Simulation summary

Crystal  System  Theory  Remark  Result
an isolated pair of neutral Be and W atoms  lowest electronic state found, relative to the separate atoms  scalar-relativistic r2SCAN  not checked against measurements  interatomic potential energy U(r) at r = 0.45 Å 649.0 eV; interatomic potential energy U(r) at r = 0.5 Å 473.5 eV; interatomic potential energy U(r) at r = 0.6 Å 267.0 eV
an isolated pair of neutral P and Mo atoms  lowest electronic state found, relative to the separate atoms  scalar-relativistic MP2  not checked against measurements  interatomic potential energy U(r) at r = 0.2 Å 11403.0 eV; interatomic potential energy U(r) at r = 0.25 Å 6981.0 eV; interatomic potential energy U(r) at r = 0.3 Å 4571.4 eV; interatomic potential energy U(r) at r = 0.35 Å 3175.5 eV; interatomic potential energy U(r) at r = 0.4 Å 2284.0 eV; interatomic potential energy U(r) at r = 0.45 Å 1634.8 eV
isolated neutral C–Sc atom pair  lowest state found, E(AB) − E(A) − E(B)  scalar-relativistic PBE0  not checked against measurements  interatomic potential energy U(r) at r = 0.8 Å 61.03 eV; interatomic potential energy U(r) at r = 0.9 Å 33.85 eV; interatomic potential energy U(r) at r = 1 Å 18.27 eV; interatomic potential energy U(r) at r = 1.1 Å 9.362 eV; interatomic potential energy U(r) at r = 1.2 Å 4.171 eV; interatomic potential energy U(r) at r = 1.3 Å 1.012 eV
an isolated pair of neutral Cu and Se atoms  lowest electronic state found, relative to the separate atoms  scalar-relativistic r2SCAN  not checked against measurements  interatomic potential energy U(r) at r = 0.6 Å 863.9 eV; interatomic potential energy U(r) at r = 0.7 Å 502.6 eV; interatomic potential energy U(r) at r = 0.8 Å 290.3 eV; interatomic potential energy U(r) at r = 0.9 Å 166.1 eV; interatomic potential energy U(r) at r = 1 Å 97.75 eV; interatomic potential energy U(r) at r = 1.1 Å 59.08 eV
an isolated pair of neutral Pd and Ta atoms  lowest electronic state found, relative to the separate atoms  scalar-relativistic r2SCAN  not checked against measurements; lacks spin-orbit coupling, which matters here  interatomic potential energy U(r) at r = 1.8 Å 0.493 eV; interatomic potential energy U(r) at r = 2 Å -2.415 eV; interatomic potential energy U(r) at r = 2.2 Å -3.220 eV
isolated neutral K–Ca atom pair  lowest state found, E(AB) − E(A) − E(B)  scalar-relativistic MP2  not checked against measurements  interatomic potential energy U(r) at r = 1.1 Å 69.52 eV; interatomic potential energy U(r) at r = 1.2 Å 49.96 eV; interatomic potential energy U(r) at r = 1.3 Å 36.48 eV; interatomic potential energy U(r) at r = 1.4 Å 26.88 eV; interatomic potential energy U(r) at r = 1.5 Å 20.00 eV; interatomic potential energy U(r) at r = 1.6 Å 15.04 eV
isolated neutral Mg–Cd atom pair  lowest state found, E(AB) − E(A) − E(B)  scalar-relativistic r2SCAN  not checked against measurements  interatomic potential energy U(r) at r = 3 Å -0.045 eV
an isolated pair of neutral Cr and Sb atoms  lowest electronic state found, relative to the separate atoms  scalar-relativistic LDA  not checked against measurements  interatomic potential energy U(r) at r = 1.3 Å 44.70 eV; interatomic potential energy U(r) at r = 1.4 Å 28.65 eV; interatomic potential energy U(r) at r = 1.5 Å 17.99 eV; interatomic potential energy U(r) at r = 1.6 Å 10.87 eV; interatomic potential energy U(r) at r = 1.8 Å 2.584 eV; interatomic potential energy U(r) at r = 2 Å -0.970 eV